- amorphous SiO2 with 4.1 OH per nm², band of the antisymmetric Si-C stretch of CH3 bonded to Si (mixed with the rock of CH3 bonded to Si; motion of the slab's own bonds; 2 modes per cell) at the reacting site after the step O-H* + SiMe3Cl → O-SiMe3* + HCl, 1.5 nm² cell: r²SCAN+rVV10 (remark: not checked against measurements; one small patch, and a learned potential made the glass; the product may have lower forms; less sure, as it couples to atoms that were held) infrared intensity (per cell, field normal to the surface) 24 km/mol